First-principles data

When the band of the Si-O stretch of OH bonded to Si (2 modes per cell) at the reacting site before the step Hf-O-H* + InMe3 → Hf-O-InMe2* + CH4 (earlier: HfCl4 binds at O-H and loses Cl as HCl, then H2O replaces the grafted group's Cl with OH, releasing HCl (three times)) on SiO2(101) (α-cristobalite, 4.9 single silanols/nm²) (computational cell 1.6 nm² in area) is calculated with DFT-PBEsol (remark: such values missed their lab check in r2SCAN+rVV10), the harmonic band position averaged over modes with intensities as weights is 942 1/cm.